Calculations on the band of the wag of CH2 bonded to C and N (mixed with the umbrella of CH3 bonded to C; 2 modes per cell) at the reacting site before the step O-H* + (O)2Hf(NEtMe)2* → (O)3Hf(NEtMe)* + HNEtMe (earlier: Hf(NEtMe)4 binds at O-H and loses NEtMe as HNEtMe, then the grafted group loses NEtMe as HNEtMe to another O-H) on amorphous SiO2 slab bearing 4.1 OH per square nanometer of surface (in-plane cell area of 1.5 nm²) with DFT-PBEsol (remark: such values missed their lab check in r2SCAN+rVV10; one small patch, and a learned potential made the glass) yield an intensity-weighted band center in the harmonic approximation of 1326 cm-1.